Calculated properties

## Tl6Ba6Hf4IrTa7O36 (P-3m1)
r2SCAN results
density: 9.67 g/cm³
cohesive energy: 6.47 eV/atom

## tantalum telluride Ta3Te (C2/m), no spin
r2SCAN results
density: 12.41 g/cm³
cohesive energy: 6.68 eV/atom
states at Fermi level: 0.859 per eV per atom

## Mo2OF4 (Cc)
r2SCAN+U results
density: 5.07 g/cm³
energy above competing phases: 64 meV/atom

## thallium silicide Tl5Si2 (P2/m), no spin
r2SCAN results
density: 9.30 g/cm³
cohesive energy: 2.72 eV/atom
states at Fermi level: 0.379 per eV per atom

## bismuth palladium zirconium sulfide BiPd2ZrS6 (P-1)
r2SCAN+rVV10 results
density: 5.18 g/cm³
energy above competing phases: 83 meV/atom
cohesive energy: 4.36 eV/atom

## cobalt tin fluoride CoSnF7 (Pnna)
r2SCAN+U+rVV10 results
density: 4.02 g/cm³
energy above competing phases: 49 meV/atom

## YPtTiTe5 (P-1)
r2SCAN+rVV10 results
density: 6.85 g/cm³
energy above competing phases: 114 meV/atom
cohesive energy: 4.35 eV/atom
states at Fermi level: 0.09 per eV per atom

## zirconium molybdenum oxide ZrMoO4 (P-1)
r2SCAN results
density: 6.06 g/cm³
energy above competing phases: 130 meV/atom
cohesive energy: 6.58 eV/atom

## strontium molybdenum oxide SrMo2O7 (P1), no spin
r2SCAN results
density: 4.32 g/cm³
cohesive energy: 5.75 eV/atom

## Y2Mg2O5 (P-3m1)
r2SCAN results
density: 4.48 g/cm³
energy above competing phases: 95 meV/atom
cohesive energy: 6.25 eV/atom

## Ba2OsO3N (Cmcm)
r2SCAN results
density: 8.20 g/cm³
energy above competing phases: -7 meV/atom
cohesive energy: 5.59 eV/atom
states at Fermi level: 0.25 per eV per atom